LuTlTe2 (R-3m): theory against experiment

Lattice constant a. Calculations give 4.297 Å with DFT (PBEsol) and 4.391 Å with DFT (PBE). Experiment gives 4.41 Å (α-NaFeO2 type).

Lattice constant c. Calculations give 24.6 Å with DFT (PBE) and 24.03 Å with DFT (PBEsol). Experiment gives 24.26 Å (α-NaFeO2 type).

Density. Calculations give 8.227 g/cm³ with DFT (PBEsol), 7.79 g/cm³ with DFT (r2SCAN), 7.99 g/cm³ with r²SCAN+rVV10 and 7.69 g/cm³ with DFT (PBE). In the lab it is 7.73 g/cm³ (α-NaFeO2 type, X-ray density).